DFT results

When InAlO3 (R32, rhombohedral) is calculated with PBE (remark: doubtful), the hole conductivity effective mass (directional harmonic mean) is 1.888 m₀. We ran PW91 on Sc2InGaO6 (R3, rhombohedral) (+1.5% equibiaxial strain in (0001)) (remark: doubtful) and found that its hole conductivity effective mass (directional harmonic mean) is 2.721 m₀. We ran PBE on TaNbO5 (P21/m, monoclinic) (uniaxial [010] strain of -1.2%) and found that its hole conductivity effective mass (directional harmonic mean) is 2.118 m₀, its E_strained − E_unstrained is 2.245 meV/atom and its uniaxial stress (tension positive) is -4.088 GPa. We ran PBEsol on Al2GeSiO7 (Cm, monoclinic) (remark: doubtful) and found that its hole conductivity effective mass (directional harmonic mean) is 1.855 m₀. When RbAlPBr (Cc) (+0.5% biaxial strain in the (100) plane) is calculated with PBE+D3(BJ), the hole conductivity effective mass (directional harmonic mean) is 2.068 m₀, the E_strained − E_unstrained is 0.137 meV/atom and the average in-plane stress (tensile positive) is 0.165 GPa. When GeZn2O3 (P63mc, hexagonal) is calculated with r2SCAN, the hole conductivity effective mass (directional harmonic mean) is 0.793 m₀. We ran PBE on Sn2SiGeO8 (Immm, orthorhombic) (+2% equibiaxial strain in (001)) and found that its hole conductivity effective mass (directional harmonic mean) is 1.434 m₀, its E_strained − E_unstrained is 14.72 meV/atom and its average in-plane stress (tensile positive) is 10.95 GPa. When Cu2InGaO4 (Pmma) (+4.5% uniaxial strain along [001]) is calculated with PBE (remark: doubtful: the gap is so narrow that the bands may be inverted), the hole conductivity effective mass (directional harmonic mean) is 1.504 m₀. We ran LDA on SnZrO3 (Pm-3m, cubic) (lattice fixed to that of PbZrO3) and found that its hole conductivity effective mass (directional harmonic mean) is 0.372 m₀, its Voigt–Reuss–Hill shear modulus is 79.07 GPa, its Young's modulus (Voigt–Reuss–Hill average) is 206.4 GPa, its c11 is 345.7 GPa and its c12 is 91.91 GPa. When CuAgBr2 (R3m, rhombohedral) is calculated with PBE, the hole conductivity effective mass (directional harmonic mean) is 0.488 m₀. When Mg3CdGe2Si2N8 (P1, triclinic) is calculated with PBEsol, the hole conductivity effective mass (directional harmonic mean) is 1.161 m₀. When WMoS2Se2 (P-6m2, hexagonal) is calculated with PBE+D3(BJ), the hole conductivity effective mass (directional harmonic mean) is 0.756 m₀, the Voigt–Reuss–Hill shear modulus is 45.15 GPa, the Young's modulus (Voigt–Reuss–Hill average) is 108.3 GPa, the c11 is 218.2 GPa and the c12 is 46.21 GPa. When Be3MgO4 (I-42m, tetragonal) is calculated with r2SCAN (remark: doubtful), the hole conductivity effective mass (directional harmonic mean) is 1.127 m₀. When Fe2Se3O9 (P63/m, hexagonal) (uniaxial [0001] strain of +3%) is calculated with r2SCAN (remark: not the ground state; doubtful), the hole conductivity effective mass (directional harmonic mean) is 3.304 m₀. We ran PBE on K2TaNbO6 (P4mm, tetragonal) ((001) plane strained biaxially by +1.6%, remaining dimensions unchanged) (remark: doubtful) and found that its hole conductivity effective mass (directional harmonic mean) is 1.596 m₀. We ran PBE on Ca2MgF6 (P-3m1, trigonal) (remark: doubtful) and found that its hole conductivity effective mass (directional harmonic mean) is 4.088 m₀. When ZnO (R-3m) is calculated with PBE+D3(BJ) (remark: doubtful), the hole conductivity effective mass (directional harmonic mean) is 0.779 m₀. In experiments on ZnO (wurtzite, P63mc), the hole mass is 0.59 m_e (single value). We ran r2SCAN on GeSi11 (P-4m2) (+1.2% biaxial strain in the (001) plane) and found that its hole conductivity effective mass (directional harmonic mean) is 0.209 m₀, its E_strained − E_unstrained is 3.202 meV/atom and its average in-plane stress (tensile positive) is 2.104 GPa. When Al2NP (Pmn21) is calculated with PBE+D3(BJ) (remark: doubtful), the hole conductivity effective mass (directional harmonic mean) is 0.364 m₀. When HfTiO4 (I-4m2, tetragonal) (+2.4% equibiaxial strain in (001)) is calculated with LDA, the hole conductivity effective mass (directional harmonic mean) is 2.134 m₀. We ran PBE on Ruddlesden-Popper Sr2MnO4 (-0.8% equibiaxial strain in (001)) (remark: doubtful) and found that its hole conductivity effective mass (directional harmonic mean) is 1.976 m₀. When LaBiIn2O6 (R32, rhombohedral) is calculated with PBEsol, the hole conductivity effective mass (directional harmonic mean) is 1.889 m₀. When chalcopyrite ZnGeP2 is calculated with GLLB-SC, the hole conductivity effective mass (directional harmonic mean) is 0.217 m₀. Measurements on it find a hole mass of 0.5 m_e (chalcopyrite). We ran PBE on Li4SrSe2Br2 (P4/mmm, tetragonal) (uniaxial [110] strain of +0.75%) and found that its hole conductivity effective mass (directional harmonic mean) is 0.856 m₀, its E_strained − E_unstrained is 0.152 meV/atom and its uniaxial stress (tension positive) is 0.292 GPa. We ran PBE on a sheet of GeS (remark: doubtful) and found that its hole conductivity effective mass (directional harmonic mean) is 0.808 m₀. When Cd6SSe2Te3 (P3m1, trigonal) is calculated with LAK, the hole conductivity effective mass (directional harmonic mean) is 0.289 m₀. When BaPbTi2O6 (Pmm2, orthorhombic) (+0.8% equibiaxial strain in (010)) is calculated with PBE (remark: doubtful: it relaxed to a cell whose proportions differ from the given one's by over 8%), the hole conductivity effective mass (directional harmonic mean) is 1.429 m₀, the E_strained − E_unstrained is 0.443 meV/atom and the average in-plane stress (tensile positive) is 0.862 GPa. When CdZnPt2F12 (P-1, triclinic) (-1.5% equibiaxial strain in (001)) is calculated with PBE (remark: doubtful), the hole conductivity effective mass (directional harmonic mean) is 3.452 m₀. When InHgAsS3 (Cc, monoclinic) (+1.5% equibiaxial strain in (001)) is calculated with PBE, the hole conductivity effective mass (directional harmonic mean) is 0.583 m₀, the E_strained − E_unstrained is 0.436 meV/atom and the average in-plane stress (tensile positive) is 0.215 GPa. When an atomically thin sheet of MnLa2Se2Te2 is calculated with vdW-DF2, the hole conductivity effective mass (directional harmonic mean) is 0.528 m₀ and the highest spin moment of any atom is 4.620 μB. When tetragonal LiYO2 is calculated with PBEsol (remark: doubtful), the hole conductivity effective mass (directional harmonic mean) is 0.905 m₀, the Voigt–Reuss–Hill shear modulus is 50.63 GPa, the Young's modulus (Voigt–Reuss–Hill average) is 131.0 GPa, the c44 is 50.23 GPa, the Poisson's ratio (Voigt–Reuss–Hill average) is 0.294 and the vL (polycrystal) is 6.402 km/s. We ran PBE on PbCd3Te4 (R3m) and found that its hole conductivity effective mass (directional harmonic mean) is 0.639 m₀.